DFT results

We ran r2SCAN meta-GGA on Sc5Si3 [P63/mcm, No. 193] and found that its plasma energy ħω_p is 1.8 eV, its RMS Fermi speed is 0.20 ×10⁶ m/s, its total DOS at the Fermi level (both spins) is 0.62 per eV per atom, its electron-phonon coupling parameter λep is 0.28, its electron–phonon transport coupling constant λtr is 0.33 and its phonon energy ħω where cumulative λtr(ω) reaches λtr/2 is 21 meV.
When Ta3W [P4/mmm, No. 123] is calculated with r2SCAN meta-GGA, the plasma energy ħω_p is 8.2 eV, the RMS Fermi speed is 0.67 ×10⁶ m/s, the total DOS at the Fermi level (both spins) is 0.99 per eV per atom, the electron-phonon coupling parameter λep is 0.70, the electron–phonon transport coupling constant λtr is 0.66 and the phonon energy ħω where cumulative λtr(ω) reaches λtr/2 is 15 meV.
We ran r2SCAN meta-GGA on YNiP [P63/mmc, No. 194] and found that its plasma energy ħω_p is 3.7 eV, its RMS Fermi speed is 0.42 ×10⁶ m/s, its total DOS at the Fermi level (both spins) is 0.49 per eV per atom, its electron-phonon coupling parameter λep is 0.32, its electron–phonon transport coupling constant λtr is 0.34 and its phonon energy ħω where cumulative λtr(ω) reaches λtr/2 is 19 meV.
When PrZn5 [P6/mmm] is calculated with r2SCAN meta-GGA, the plasma energy ħω_p is 4.5 eV, the RMS Fermi speed is 0.64 ×10⁶ m/s, the total DOS at the Fermi level (both spins) is 0.33 per eV per atom, the electron-phonon coupling parameter λep is 0.55, the electron–phonon transport coupling constant λtr is 0.52 and the phonon energy ħω where cumulative λtr(ω) reaches λtr/2 is 11 meV.